Calculations on the (110) face of tetragonal Sr3P2O [P4/mbm, tetragonal] with r2SCAN meta-GGA yield a surface energy of 0.8 J/m2.
Calculations on Fe2O3 [C2/m] (ion: O, by: vacancy, directions: 1) with r²SCAN+U (on a learned potential's structures, which DFT didn't relax again where its forces were small, with any size correction from that potential's own relaxations) (remark: here with no correction for the supercell's size) yield a migration barrier for O by vacancies along the easiest path of 1.15 eV.
With r²SCAN+U, we obtain for monoclinic Mg8CdMo15O32 [Cm, monoclinic] a volume of 12 Å³/atom.
With r²SCAN+rVV10, we obtain for hexagonal ZnAl [P6_3/mmc, hexagonal] a bulk modulus of 92 GPa.
With HSE06 hybrid DFT, we obtain for triclinic MgIn2Ti(BO3)4 [P-1, triclinic] a calculated band gap with spin-orbit coupling of 4.16 eV, a density of 4.57 g/cm³ and an energy above competing phases of 38 meV/atom.
Calculations on hexagonal Hf2SiC [P6_3/mmc, hexagonal] with r2SCAN meta-GGA yield a formation energy of -0.8 eV/atom.
With r2SCAN meta-GGA, we obtain for tetragonal Ni2Pt7 [I4/mmm, tetragonal] a magnetic moment of 0.5 μB/atom.
With r2SCAN meta-GGA, we obtain for Ni3Zn2Ge4 [P-3m1] a bulk modulus of 120 GPa.